the antipolar Pbca phase of HfO2 with Y and Nb substituted on 6.25% and 6.25% of the cation sites, respectively (zero external stress, random alloy modelled by one Hf28Y2Nb2O64 SQS) was studied in r2SCAN+rVV10, where its average effective coordination number of Y equals 6.8, its mean bond length around Y equals 2.259 Å, its average effective coordination number of Hf equals 6.8, its mean bond length around Hf equals 2.134 Å, its average effective coordination number of Nb equals 6.7 and its mean bond length around Nb equals 2.053 Å. Within r2SCAN+rVV10, Hf0.5Zr0.5O2 in the tetragonal P42/nmc structure with Y replacing 6.25% of the cations, charge-balanced by vacancies on 1.56% of the O sites (lattice-matched to the polar phase's (111) plane under +1% biaxial strain, own minimum-energy orientation, cation disorder from a single Hf15Zr15Y2O63 SQS) (remark: the tetragonal cell is distorted, and is tetragonal only on average) is found to have an average effective coordination number of Y of 7.6, a mean bond length around Y of 2.320 Å, an average effective coordination number of Hf of 6.5, a mean bond length around Hf of 2.132 Å, an average effective coordination number of Zr of 6.6 and a mean bond length around Zr of 2.149 Å. Within r2SCAN+rVV10, yttrium-doped HfO2, monoclinic P21/c polymorph, 6.25% cation-site substitution, 1.56% of O sites vacant as compensation (lattice-matched to the polar phase's (001) plane under 0% biaxial strain, own minimum-energy orientation, cation disorder from a single Hf30Y2O63 SQS) is found to have an average effective coordination number of Y of 6.3, a mean bond length around Y of 2.234 Å, an average effective coordination number of Hf of 6.6, a mean bond length around Hf of 2.124 Å, an average effective coordination number of O of 3.4 and a mean bond length around O of 2.128 Å. Y,Ti-codoped polar orthorhombic (Pca2_1) ZrO2 with Y on 6.25% and Ti on 3.12% of the cation sites and compensating vacancies on 1.56% of the O sites (zero external stress, random alloy modelled by one Zr29Y2TiO63 SQS) was studied in r2SCAN+rVV10, where its average effective coordination number of Y equals 6.8, its mean bond length around Y equals 2.272 Å, its average effective coordination number of Zr equals 6.7, its mean bond length around Zr equals 2.144 Å, its average effective coordination number of Ti equals 5.6 and its mean bond length around Ti equals 1.986 Å. Within r2SCAN+rVV10, yttrium and niobium co-doped tetragonal-phase HfO2 (P42/nmc), at 3.12% and 3.12% of cation sites, respectively (zero external stress, random alloy modelled by one Hf30YNbO64 SQS) is found to have an average effective coordination number of Y of 7.7, a mean bond length around Y of 2.295 Å, an average effective coordination number of Hf of 6.6, a mean bond length around Hf of 2.137 Å, an average effective coordination number of Nb of 4.2 and a mean bond length around Nb of 1.916 Å. non-polar orthorhombic (Pbcn) HfO2 with Y on 6.25% of the cation sites, Sc on 6.25% of the cation sites and compensating vacancies on 3.12% of the O sites (stress-free, one quasi-random Hf28Y2Sc2O62 cell) was studied in r2SCAN+rVV10, where its average effective coordination number of Y equals 5.6, its mean bond length around Y equals 2.242 Å, its average effective coordination number of Hf equals 5.7, its mean bond length around Hf equals 2.076 Å, its average effective coordination number of Sc equals 4.7 and its mean bond length around Sc equals 2.060 Å. Within r2SCAN+rVV10, polar orthorhombic (Pca21) Hf0.5Zr0.5O2 with Y on 3.12% of the cation sites, Ga on 3.12% of the cation sites and compensating vacancies on 1.56% of the O sites (stress-free, one quasi-random Hf15Zr15YGaO63 cell) is found to have an average effective coordination number of Y of 6.8, a mean bond length around Y of 2.262 Å, an average effective coordination number of Hf of 6.7, a mean bond length around Hf of 2.132 Å, an average effective coordination number of Zr of 6.6 and a mean bond length around Zr of 2.140 Å. cation-codoped polar orthorhombic ZrO2 containing Y (12.5% of cation sites) and Mo (6.25% of cation sites) (zero external stress, random alloy modelled by one Zr26Y4Mo2O64 SQS) was studied in r2SCAN+rVV10, where its average effective coordination number of Y equals 6.7, its mean bond length around Y equals 2.267 Å, its average effective coordination number of Zr equals 6.6, its mean bond length around Zr equals 2.142 Å, its average effective coordination number of Mo equals 5.0 and its mean bond length around Mo equals 1.896 Å. Within r2SCAN+rVV10, the antipolar Pbca phase of Hf0.5Zr0.5O2 with 6.25% of the cations replaced by La, another 6.25% by Y and 3.12% of the O atoms removed for charge compensation (zero external stress, random alloy modelled by one Hf14Zr14La2Y2O62 SQS) is found to have an average effective coordination number of Y of 6.8, a mean bond length around Y of 2.279 Å, an average effective coordination number of O of 3.3 and a mean bond length around O of 2.145 Å. the antipolar Pbca phase of ZrO2 with 6.25% of the cations replaced by Y, another 6.25% by Gd and 3.12% of the O atoms removed for charge compensation (zero external stress, random alloy modelled by one Zr28Y2Gd2O62 SQS) was studied in r2SCAN+rVV10, where its average effective coordination number of Y equals 6.7, its mean bond length around Y equals 2.274 Å, its average effective coordination number of Zr equals 6.5, its mean bond length around Zr equals 2.140 Å, its average effective coordination number of Gd equals 7.2 and its mean bond length around Gd equals 2.356 Å. Within r2SCAN+rVV10, HfO2 in the monoclinic P21/c phase with cation-site fractions of 6.25% Y and 3.12% Si and a compensating O-site vacancy fraction of 1.56% (zero external stress, random alloy modelled by one Hf29Y2SiO63 SQS) is found to have an average effective coordination number of Y of 6.5, a mean bond length around Y of 2.245 Å, an average effective coordination number of Hf of 6.5, a mean bond length around Hf of 2.119 Å, an average effective coordination number of Si of 4.0 and a mean bond length around Si of 1.677 Å. antipolar orthorhombic (Pbca) ZrO2 with Y on 6.25% of the cation sites and compensating vacancies on 1.56% of the O sites (clamped to the polar phase's (111) plane at 0% biaxial strain, in its own lowest orientation, one quasi-random Zr30Y2O63 cell) was studied in r2SCAN+rVV10, where its average effective coordination number of Y equals 6.4, its mean bond length around Y equals 2.259 Å, its average effective coordination number of Zr equals 6.7, its mean bond length around Zr equals 2.148 Å, its average effective coordination number of O equals 3.4 and its mean bond length around O equals 2.151 Å.